second intermediate in the aqueous cleavage of the Ge-O bond of Ge(OH)3-OSiH3 (a cluster model of SiGe's oxide) by H3PO4, 6 further explicit waters, etchant at 1 mol/L, associative path; at this point: adduct
functional: B3LYP-D4/C-PCM
r(Ge–O_leaving): 2.036 angstrom

gas-phase dissociation Cu(hfac)2 → Cu(hfac) + hfac, hfac: hexafluoroacetylacetonato
functional: r2SCAN-D4//ωB97X-D3(BJ)
remark: not checked against measurements
BDE(0 K): 3.65 eV

ferroelectric Pca2_1 ZrO2(111) film sandwiched between Ru(0001) electrodes under short-circuit conditions, 6 cation planes thick, hcp Ru strained to fit the film, abrupt single-domain model, polarization counted from cubic fluorite, with 1/2 O added for each outermost cation at its top interface, polarized away from the top interface, planes counted from the interface that the polarization points away from
functional: r2SCAN+rVV10
remark: not checked against measurements
out-of-plane polar off-centering of cations relative to anions in cation plane 1: 0.17 angstrom
out-of-plane polar off-centering of cations relative to anions in cation plane 2: 0.15 angstrom
out-of-plane polar off-centering of cations relative to anions in cation plane 3: 0.16 angstrom
out-of-plane polar off-centering of cations relative to anions in cation plane 4: 0.16 angstrom
out-of-plane polar off-centering of cations relative to anions in cation plane 5: 0.16 angstrom
out-of-plane polar off-centering of cations relative to anions in cation plane 6: 0.21 angstrom

vanadium-doped germanium (Fd-3m) with a substitutional dopant concentration of 6.8×10²⁰ cm⁻³ (1.56 at.%), neutral dopants arranged periodically, fixed undoped r2SCAN cell, without spin-orbit interaction, E_c evaluated at L
functional: TASK on r2SCAN geometries
remark: not checked against measurements
mean energy of the majority-spin V d level in the valence band above the valence band edge: -0.64 eV
bottom of the majority-spin V d level in the valence band (above the valence band edge): -0.84 eV
vanadium d band top in the valence band, majority spin, above the valence band edge: -0.47 eV
filling of the majority-spin V d level in the valence band: 100 %
share on V of the majority-spin V d level in the valence band: 63 %

Ge(100)-(2×1):F with one F on each dimer atom, etch step (*Ge)2(*GeF)GeF + Cl(g) → (*Ge)2GeClF + *GeF• (Cl• breaking the Ge-Ge dimer bond), surface area of 1.28 nm² per cell
functional: r2SCAN+rVV10
remark: not checked against measurements; without the halogen atom's spin-orbit coupling
reaction energy from the separated reactants to the product: -2.55 eV

ZrSi2 (Cmcm), free-standing 1.32 nm diameter [001] nanowire, 30 atoms per repeat, as Zr10Si20, 300 K, current along the wire, by projection on atomic spheres
functional: r2SCAN
proportion of the total ballistic conductance G_bal on atoms with reduced coordination: 79.0 %

reaction MoH2Cp2* → MoHCp2* + H* on Mo(110) precovered with 1.1 (Cp) per nm², in-plane cell area 1.75 nm²
functional: rev-vdW-DF2
d(Mo–H) at the transition state for the bond being cleaved: 2.40 angstrom
abs(ν_imag) at the TS, rigid slab: 380 cm⁻¹
transition-state net Bader charge of the adsorbate: -1.73 e
zero-point energy correction to the forward activation energy: -0.06 eV

β-Si3N4(0001) with 6.0 F and 6.0 NH per nm², Zr atom (bonded to 4 Cl, and to F of the surface) of intact adsorbed ZrCl4, coverage 0.67 per nm²
functional: PBEsol ΔSCF on r2SCAN+rVV10 geometries
remark: its lab check passed, but had no case like this; its calibration, in a metal, may not carry over; less sure, as electrons probably drifted into a level that the hole pulls down; less sure for a transition metal in a compound
Zr 3d5/2 core-level binding energy (CLBE, from the surface's pre-adsorption vacuum level, aligned to one measured peak): 187.79 eV

ordered In0.25Al0.75P (P-43m), Ga at the Al position (Ga_Al), alloy with ordered site occupancies, growth conditions best suited to forming the defect, μ_Ga − μ_Ga(elemental) = -1.05 eV, μ_Al − μ_Al(elemental) = -1.49 eV
functional: r2SCAN with HSE06 band edges
remark: not checked against measurements
defect formation energy of the 0 charge state for E_F at the valence band edge: 0.04 eV
formation energy ΔE_f with the Fermi level at the center of the bandgap: 0.04 eV

glassy Ga2O3, Ga atom (neighbours O at 1.79, 1.83, 1.86 and 1.94 Å; nearest metal Ga at 2.89 Å; 1.94 Å from the defect) at an O vacancy (charge +2; the missing O was bonded to 3 Ga; nearest metals Ga at 1.9 Å, Ga at 2.1 Å, Ga at 2.4 Å, Ga at 3.5 Å and Ga at 3.5 Å)
functional: r2SCAN
remark: not checked against measurements; a learned potential made the glass; without the cell's charged background, about 0.2 eV higher per unit of positive charge; with the core hole its sign may differ
initial-state contribution to the Ga 1s binding energy shift from the average over Ga atoms in the defect-free film: -0.03 eV
initial-state Ga 1s core-level binding energy shift relative to the same atom in the defect-free structure: 0.66 eV

amorphous In-Ga-Zn oxide (In:Ga:Zn = 3:1:1), O atom (bonded to 2 In and 1 Ga; 3.57 Å from the defect) at interstitial H (charge +1; as a hydroxyl; nearest metals Zn at 2.2 Å, In at 2.4 Å, In at 2.6 Å, Ga at 2.6 Å and In at 2.9 Å)
functional: HSE06 on r2SCAN geometries
remark: such values missed their lab check; a learned potential made the glass
nuclear quadrupole coupling constant C_Q of ¹⁷O: 5.19 MHz

a-C:H with 36 at.% H (modeled as C96H54), reaction C=C + HCl → C(Cl)-CH of one molecule with one C=C bond, at one 1.37 Å bond picked for a low product, with the attacked C bonded to 1 H and 2 C, and the double bond's other C to 3 C at angles of 108° and 127° to the bond, in the product
functional: r2SCAN+rVV10
remark: the glass is a bond-switching model
net charge on the attacked C by Bader partitioning: 0.09 e
Bader partial charge on the other double-bond C: 0.00 e
q_Bader(Cl of the molecule): -0.33 e
Bader charge of the transferred hydrogen: 0.05 e